Computed values

Eu₂Zn₄Si₃Ge (space group Amm2) by r2SCAN meta-GGA => theoretical band gap Eg 0.00 eV
MgSc₂Hf(1 1 0) (space group P4/mmm), 11.3 Å slab by rev-vdW-DF2 => work function Φ 3.64 eV
Sn₂PtS₆ (space group C2/m) by GAM => theoretical band gap Eg 1.66 eV
In₄Ga₄SeTe₇ (space group Pm), neutral In on the Ga site (InGa) (site 2 of 4), 32-atom supercell, referenced to the pure elements by DFT-LDA (remark: doubtful: it includes the strain energy of another functional's geometry) => formation energy -0.03 eV
BiInTeS₂ (space group Pm) by rVV10 => theoretical density 6.070 g/cc, average distance from each atom to its closest neighbor 2.766 Å, unit-cell edge length a 7.160 Å, lattice parameter b 4.059 Å, cell parameter along the c axis 9.893 Å, lattice parameter β (conventional cell) 101.1 deg
B-type Y₂O₃, substitutional Ta on the Y site (TaY) (site 2 of 3), 1 out of 18 by PET-OMat-S+D3(BJ) (machine-learned potential) => ΔE_sub 4.68 eV
MgCu₅(1 0 0) (space group C2/m), 11.6 Å slab by WC => work function Φ 4.25 eV
Mg₅In₂Ga (space group I4/mmm) by GGA-PBEsol => theoretical band gap Eg 0.00 eV
Sc₄Sb₂PS (space group P2/m) by DFT-LDA => average DOS within approximately ±0.4 eV of the Fermi level 0.373 states/eV per atom
Cs₂FeH₄ (space group I4/mmm) by MACE-MPA-0 (machine-learned potential) => V/N 24.7 Å³/atom
CaCrF₆ (space group R3̄) by r²SCANh => theoretical energy gap between occupied and unoccupied states 2.236 eV, max. atomic spin moment ms 1.741 μB
Pb3SnS4 (space group Amm2), neutral Sn-on-S antisite (next to 5 Pb), 24-atom cell by revTPSS => net magnetic moment of the simulation cell (spin only) 1.912 μB, max. atomic spin moment ms 0.522 μB